At the r²SCAN+U level, orthorhombic LaO₃Sc (Pnma) shows a magnetic moment of 0.0 Bohr magnetons per atom.

At the r²SCAN level, CdSnSr (P6₃mc) shows a magnetic moment of 0.0 Bohr magnetons per atom.

At the GGA-PBE level, Li₅N₄Re (Pmmn) shows a ρ of 4.20 g cm⁻³, a formation energy with respect to competing phases of -124 meV/atom and a cohesive energy per atom of 4.38 eV per atom.

According to r²SCAN, NaS₄Tl₂V (I4̄2m) has an E_form of -0.9 eV per atom.

At the r²SCAN level, InNi₆Sn (P6̄m2) shows an E_form of -0.1 eV per atom.

According to r²SCANh, B₂FO₄Sb (P3₁) has an atomic volume of 10 Å^3/atom.

At the an independent-particle absorption spectrum (r²SCAN+rVV10, shifted to HSE06's gap) level, AgF₆GaTl₂ (R3̄) (gap: HSE06, wavelength: 589, thickness: 500) shows a computed absorption onset relative to the band gap of 0.57 eV, a spread in the absorption edge across light polarizations of 0.02 eV, an optical absorption coefficient α at 589 nm of 0.00 per μm, a maximum theoretical power conversion efficiency (PCE) of a solar absorber layer 500 nm thick of 0.0 %, a n at 589 nm of 1.80 and an optical anisotropy Δn (589 nm) of 0.023.

At the r²SCAN level, LiSr2BrO6 (Fm-3m) shows a magnetic moment of 0.0 Bohr magnetons per atom.

According to GGA-PBE, CaFe₂P₂ (I4/mmm) has a magnetic moment of 0.0 Bohr magnetons per atom.

According to DD-r²SCANH with spin-orbit coupling, F₆NaRb₂Sc (Fm3̄m) has a computed bandgap energy of 13.1 eV.

According to GGA-PBE, Au₃Ho (Pm3̄m) has a ρ of 15.36 g cm⁻³ and a DOS at EF of 0.49 per eV per atom.

According to HSE, PPtY (P6₃/mmc) has a ρ of 9.26 g cm⁻³ and a formation energy with respect to competing phases of 12 meV/atom.

At the HSE level, CsF₃Pb (R3c) shows a computed bandgap energy of 4.8 eV.

According to r²SCAN+U, Fe₂O₇V₂ (P1̄) has an atomic volume of 10 Å^3/atom.

At the r²SCAN level, C₂CrO₆Rb (R3̄) shows a ρ of 3.34 g cm⁻³ and a cohesive energy per atom of 5.51 eV per atom.

At the r²SCAN+rVV10 level, B₂BeO₄ (Ibam) shows a ρ of 2.33 g cm⁻³ and a cohesive energy per atom of 6.66 eV per atom.

According to r²SCAN+rVV10, Br₆CsRu (R3̄m) has a ρ of 4.28 g cm⁻³, a formation energy with respect to competing phases of 63 meV/atom and a cohesive energy per atom of 2.77 eV per atom.

According to DD-r²SCANH with spin-orbit coupling, Sr2(HSO4)2(SO4) (P-1) has an excess of the smallest direct bandgap over the fundamental bandgap at the DD-r2SCANH level of 0.02 eV.

According to HSE06+D3, I₃Mg₂Se₂Y (C2/m) has a computed minimum direct energy gap of 1.88 eV, a ρ of 4.95 g cm⁻³ and a formation energy with respect to competing phases of 92 meV/atom.

According to r²SCAN, LiPtH2 (P4/mmm) has an electronic DOS at the Fermi energy normalised by its fuller-side mean of 0.85 and a mean DOS on the fuller side of the Fermi level of 0.15 per eV per atom.

At the r²SCAN+U level, Li3VO4 (P-43m) shows an E_form of -2.5 eV per atom.

According to r²SCAN+rVV10, Cl₆GdNa₃ (R3̄) (remark: the magnetic order is undecided) has a maximum magnetic moment on an individual atom of 6.95 μ_B, a saturation magnetisation μ_0M_s of 0.31 T and a lowest energy among non-FM spin configurations, referenced to FM of 0.0 meV per magnetic atom.

At the r²SCAN level, Li2Ge2Se5 (C2) shows a magnetic moment of 0.0 Bohr magnetons per atom.

At the DD-r²SCANH with spin-orbit coupling level, Ce₄O₉Sr (I4̄) shows a computed bandgap energy of 3.7 eV.

At the HSE level, Cu2CdSiSe4 (Pmn21) shows a computed minimum direct energy gap of 1.59 eV, a ρ of 5.30 g cm⁻³ and a formation energy with respect to competing phases of -24 meV/atom.

At the GGA-PBE level, RhTiTe (F-43m) shows an E_form of -0.5 eV per atom.

According to PBE0, F₆KNb (F4̄3m) has a computed bandgap energy of 8.7 eV.

According to r²SCAN+rVV10, Au₂BiKP₂ (C2/c) has a shear modulus G of 15 GPa and an elastic modulus (E) of 42 GPa.

At the r²SCAN level, C₂Mo₃ (Cmcm) shows a magnetic moment of 0.0 Bohr magnetons per atom.

At the r²SCAN level, HfO₆SrTaTl (F4̄3m) shows an atomic volume of 14 Å^3/atom.

At the GGA-PBE level, Nb₃Ti₂ (I4/mmm) shows an E_form of 0.0 eV per atom.

According to HSEsol, GeN₂Na₂ (I4̄2d) has a magnetic moment of 0.0 Bohr magnetons per atom.